First-principles data

r2SCAN+rVV10 run on Na2UI6 in R-3 finished: E_form = -1.26 eV atom⁻¹
r2SCAN+rVV10 run on C16H16O5S in P-1 finished: E_form = -0.25 eV atom⁻¹
r²SCAN run on NaCa2RuO6 in P2_1/c finished: E_form = -2.00 eV atom⁻¹
r²SCAN run on La8Al2Ge in C2/m finished: E_form = -0.34 eV atom⁻¹
r²SCAN run on Mn2Ni3Al in P-3m1 finished: E_form = -0.42 eV atom⁻¹
r2SCAN+rVV10 run on SnS2 in R-3m finished: E_form = -0.52 eV atom⁻¹ [observed: SnS2 (P-3m1): formation enthalpy = -167 kJ/mol (298 K)]
r²SCAN run on La6CoRu in R-3 finished: E_form = -0.10 eV atom⁻¹
r²SCAN run on Mn3CuAl4 in P4/mmm finished: E_form = -0.30 eV atom⁻¹
r²SCAN run on Cu3Ag in C2/m finished: E_form = 0.10 eV atom⁻¹
r²SCAN run on BaCu4SnP2 in P4/mmm finished: E_form = -0.38 eV atom⁻¹
r2SCAN+rVV10 run on Ca3AsP in C2/c finished: E_form = -1.25 eV atom⁻¹
r²SCAN run on Zr3Ga2 in P4/mbm finished: E_form = -0.62 eV atom⁻¹
r2SCAN+rVV10 run on K2CaCeSe4 in P2/m finished: E_form = -1.89 eV atom⁻¹
r²SCAN run on K4AgPu3O12 in Im-3m finished: E_form = -2.34 eV atom⁻¹
r²SCAN run on CdPtUO6 in P-31c finished: E_form = -1.93 eV atom⁻¹
r2SCAN+U+rVV10 run on (NH4)2Ni(H2P2O7)2·2H2O in P-1 finished: E_form = -1.49 eV atom⁻¹
r²SCAN run on CmOCl in P4/nmm finished: E_form = -3.27 eV atom⁻¹
r²SCAN run on La2RhPt4Sn3 in P-4m2 finished: E_form = -0.84 eV atom⁻¹
r²SCAN run on La2Pd4Pt2Si in I4/mmm finished: E_form = -0.95 eV atom⁻¹
r2SCAN+rVV10 run on BaNbAs in P4/nmm finished: E_form = -0.88 eV atom⁻¹
r2SCAN+rVV10 run on CsTa4S8 in R-3m finished: E_form = -1.26 eV atom⁻¹
r2SCAN+rVV10 run on Mg3(TeO3)2Cl2 in C2/m finished: E_form = -2.00 eV atom⁻¹
r²SCAN run on Ba2Mg4Sn3Sb in P-4m2 finished: E_form = -0.61 eV atom⁻¹
r2SCAN+rVV10 run on Tl2CeSb2Se6 in C2/m finished: E_form = -0.76 eV atom⁻¹
r²SCAN run on Ti4TaRu5 in P4/mmm finished: E_form = -0.76 eV atom⁻¹
r2SCAN+rVV10 run on Cs4Bi2S5 in Cm finished: E_form = -1.02 eV atom⁻¹
r2SCAN+rVV10 run on Ca2In2Bi3 in C2/m finished: E_form = -0.50 eV atom⁻¹
r²SCAN run on ordered Mg0.5Zn0.5Hf2 in P4/mmm finished: E_form = -0.08 eV atom⁻¹
r2SCAN+U run on CuHg2NiF8 in P-1 finished: E_form = -1.81 eV atom⁻¹
r²SCAN run on RuCuZnAl in Pmmm finished: E_form = -0.36 eV atom⁻¹
r²SCAN run on Y3NiPd in C2/m finished: E_form = -0.45 eV atom⁻¹
r²SCAN run on dysprosium iodate in P2_1/c finished: E_form = -1.06 eV atom⁻¹ [observed: Dy(IO3)3 (phase not stated): formation enthalpy = -329 kcal/mol (298 K)]